First-principles data

ωB97M-V//ωB97X-D3(BJ) run on the gas-phase ion-pair formation e⁻ + MoCp(OH) → Mo(OH)⁺ + Cp⁻ + e⁻ (remark: not checked against measurements) finished: 0 K thermochemical limit for the reaction = 9.71 eV